Calculated properties

r2SCAN with HSE06 band edges predicts that a boron vacancy in MgBa2B6O12 (R-3, no. 148) has a (2−/3−) CTL above the VBM of 4.94 eV and a (2−/3−) CTL below the CBM of 2.26 eV.
DFT-HSE06 predicts that substitutional nickel on the magnesium site in Mg2BrCl3 (R-3m, no. 166) (atomic position 9e: 0.5, 0, 0) has a (+/0) CTL above the VBM of 0.28 eV, a (+/0) CTL below the CBM of 6.24 eV, a (0/−) CTL above the VBM of 4.49 eV and a (0/−) CTL below the CBM of 2.03 eV.
DFT-HSE06 gives K on Ge's site in diamond-cubic Ge (Fd-3m) (remark: further charges may be stable) a (0/−) CTL above the VBM of 0.01 eV and a (0/−) CTL below the CBM of 0.75 eV.
DFT-HSE06 gives a sulfur vacancy in molybdenum disulphide (MoS2) (P6_3/mmc, no. 194) (remark: The perfect crystal gains by a distortion that a defect or a carrier set off in another calculation, so it is probably unstable at 0 K, and these numbers are for the undistorted form) a (0/−) CTL above the VBM of 1.33 eV and a (0/−) CTL below the CBM of 0.41 eV.
r2SCAN+rVV10 with HSE06 band edges predicts that substitutional arsenic on the tellurium site in gallium germanium telluride (GaGeTe) (R-3m, no. 166) has a (0/−) CTL above the VBM of 0.03 eV and a (0/−) CTL below the CBM of 0.87 eV.
r2SCAN with HSE06 band edges gives a titanium-on-calcium antisite defect in TiCa4N4 (P-1, no. 2) (2i site at (0.26, 0.77, 0.52)) (remark: further charges may be stable) a (2+/+) CTL above the VBM of 1.91 eV and a (2+/+) CTL below the CBM of 0.57 eV.
DFT-HSE06 gives Sb on Te's site in MgTe2O5 (Pbcn) (remark: further charges may be stable) a (0/−) CTL above the VBM of 0.55 eV and a (0/−) CTL below the CBM of 2.82 eV.
r2SCAN with HSE06 band edges predicts that substitutional fluorine on the tellurium site in CoGeTe (Pbca, no. 61) has a (+/0) CTL above the VBM of 0.21 eV and a (+/0) CTL below the CBM of 0.58 eV.
DFT-HSE06 predicts that a hydrogen interstitial defect in Bi3LuO6 (R-3, no. 148) has a (+/−) CTL above the VBM of 2.65 eV and a (+/−) CTL below the CBM of 0.81 eV.
DD-RSH-CAM predicts that a sulfur vacancy in Cu2BiLaO2S2 (P4mm, no. 99) (Wyckoff position 1a (0, 0, 0.51)) (remark: further charges may be stable) has a (2+/0) CTL above the VBM of 1.01 eV and a (2+/0) CTL below the CBM of 0.75 eV.
r2SCAN+rVV10 with HSE06 band edges gives substitutional cobalt on the magnesium site in CdMgSe2 (R3m, no. 160) a (+/0) CTL above the VBM of 0.04 eV and a (+/0) CTL below the CBM of 2.27 eV.
DFT-HSE06 gives interstitial nitrogen in Ca4SiN4 (P2_1/c, no. 14) a (2+/+) CTL above the VBM of 0.16 eV, a (2+/+) CTL below the CBM of 2.30 eV, a (+/0) CTL above the VBM of 1.07 eV, a (+/0) CTL below the CBM of 1.39 eV, a (0/−) CTL above the VBM of 1.52 eV and a (0/−) CTL below the CBM of 0.95 eV.
DFT-HSE06 gives a niobium vacancy in fergusonite lanthanum niobate (C2/c, no. 15) a (3+/2+) CTL above the VBM of 0.03 eV, a (3+/2+) CTL below the CBM of 5.34 eV, a (0/−) CTL above the VBM of 2.22 eV, a (0/−) CTL below the CBM of 3.15 eV, a (−/5−) CTL above the VBM of 2.51 eV and a (−/5−) CTL below the CBM of 2.86 eV.
r2SCAN with HSE06 band edges gives substitutional terbium on the cadmium site in CdMgO2 (R-3m, no. 166) (remark: 4f levels left out) a (+/0) CTL above the VBM of 2.92 eV and a (+/0) CTL below the CBM of 0.02 eV.
DFT-HSE06 predicts that La on Ca's site in CaBi2O4 (C2/m) has a (+/0) CTL above the VBM of 2.90 eV and a (+/0) CTL below the CBM of 0.02 eV.
r2SCAN+rVV10 with HSE06 band edges predicts that substitutional nitrogen on the sulfur site in Hg2MgS3 (Imm2, no. 44) (site 2b, x/a = 0, y/b = 0.5, z/c = 0.27) (remark: further charges may be stable) has a (3+/2+) CTL above the VBM of 0.33 eV, a (3+/2+) CTL below the CBM of 1.20 eV, a (2+/−) CTL above the VBM of 0.45 eV and a (2+/−) CTL below the CBM of 1.09 eV.
DFT-r2SCAN gives N on O's site next to Zn on Ga's site in beta-Ga2O3 (C2/m) (remark: N_O–Zn_Ga(+6) is lower with its parts further apart; N_O–Zn_Ga(+6) may not be converged; the host may rearrange around N_O–Zn_Ga(+4)) a (6+/4+) CTL above the VBM of -0.61 eV.
r2SCAN+rVV10 with HSE06 band edges gives Mg on Y's site in BaYCuSe3 (Cmcm) a (0/−) CTL above the VBM of 0.04 eV and a (0/−) CTL below the CBM of 1.74 eV.
DD-RSH-CAM gives substitutional chlorine on the sulfur site in La2SrS2F4 (I4/mmm, no. 139) (remark: further charges may be stable) a (+/0) CTL above the VBM of 3.50 eV and a (+/0) CTL below the CBM of 0.04 eV.
DFT-HSE06 gives a nitrogen vacancy in Ga2MgSiN4 (I-42m, no. 121) a (3+/2+) CTL above the VBM of 0.64 eV, a (3+/2+) CTL below the CBM of 3.55 eV, a (2+/+) CTL above the VBM of 0.74 eV, a (2+/+) CTL below the CBM of 3.46 eV, a (+/0) CTL above the VBM of 3.33 eV and a (+/0) CTL below the CBM of 0.86 eV.
r2SCAN with HSE06 band edges gives interstitial nitrogen in Al3O3N (R-3m, no. 166) (remark: further charges may be stable) a (3+/2+) CTL above the VBM of 0.38 eV, a (3+/2+) CTL below the CBM of 5.48 eV, a (2+/+) CTL above the VBM of 1.14 eV, a (2+/+) CTL below the CBM of 4.72 eV, a (+/0) CTL above the VBM of 2.51 eV and a (+/0) CTL below the CBM of 3.34 eV.
r2SCAN with HSE06 band edges predicts that a boron vacancy in cadmium pyroborate (Cd2B2O5) (P-1, no. 2) (2i site at (0.32, 0.87, 0.18)) has a (−/2−) CTL above the VBM of 3.20 eV, a (−/2−) CTL below the CBM of 1.15 eV, a (2−/3−) CTL above the VBM of 3.52 eV and a (2−/3−) CTL below the CBM of 0.84 eV.
DFT-HSE06 gives substitutional silicon on the phosphorus site in monoclinic germanium phosphide (4i site at (0.34, 0, 0.32)) a (0/−) CTL above the VBM of 0.04 eV and a (0/−) CTL below the CBM of 1.08 eV.
DD-RSH-CAM gives a hydrogen interstitial defect in smirnite (Bi2O5Te) (remark: further charges may be stable) a (+/−) CTL above the VBM of 3.68 eV and a (+/−) CTL below the CBM of 0.10 eV.
r2SCAN with HSE06 band edges gives a nitrogen vacancy in BaSi2O2N2 (Pbcn, no. 60) a (3+/2+) CTL above the VBM of 0.64 eV, a (3+/2+) CTL below the CBM of 3.80 eV, a (2+/+) CTL above the VBM of 2.09 eV, a (2+/+) CTL below the CBM of 2.35 eV, a (+/0) CTL above the VBM of 3.40 eV and a (+/0) CTL below the CBM of 1.03 eV.
r2SCAN with HSE06 band edges gives an oxygen vacancy in AlInO3 (P6_3/mmc, no. 194) (4f site at (1/3, 2/3, 0.09)) (remark: further charges may be stable) a (2+/+) CTL above the VBM of 2.43 eV, a (2+/+) CTL below the CBM of 1.62 eV, a (+/0) CTL above the VBM of 2.77 eV and a (+/0) CTL below the CBM of 1.29 eV.
r2SCAN with HSE06 band edges gives Ba vacancy in BaY2Si2O7F2 (P-1) a (−/2−) CTL above the VBM of 2.00 eV and a (−/2−) CTL below the CBM of 4.93 eV.
r2SCAN+rVV10 with HSE06 band edges gives Al on Ti's site in Ba2TiS4 (P21/m) a (0/−) CTL above the VBM of 1.16 eV and a (0/−) CTL below the CBM of 2.15 eV.
DFT-HSE06 gives substitutional magnesium on the aluminum site in Al3CuP2Se2 (P-4m2, no. 115) (Wyckoff position 2f (0.5, 0.5, 0.26)) a (0/−) CTL above the VBM of 0.18 eV and a (0/−) CTL below the CBM of 1.73 eV.
DFT-HSE06 gives substitutional thulium on the lithium site in TaLi5O5 (C2/m, no. 12) (4i site at (0.29, 0, 0.15)) (remark: further charges may be stable; 4f levels left out) a (2+/+) CTL above the VBM of 4.41 eV and a (2+/+) CTL below the CBM of 0.96 eV.
r2SCAN with HSE06 band edges predicts that a phosphorus vacancy in BeSiAsP (Cc, no. 9) has a (+/0) CTL above the VBM of 0.84 eV, a (+/0) CTL below the CBM of 0.87 eV, a (0/−) CTL above the VBM of 1.44 eV and a (0/−) CTL below the CBM of 0.27 eV.
r2SCAN with HSE06 band edges predicts that substitutional chromium on the tungsten site in russellite BWO has a (0/−) CTL above the VBM of 1.90 eV, a (0/−) CTL below the CBM of 1.46 eV, a (−/2−) CTL above the VBM of 2.02 eV, a (−/2−) CTL below the CBM of 1.34 eV, a (2−/3−) CTL above the VBM of 2.12 eV and a (2−/3−) CTL below the CBM of 1.24 eV.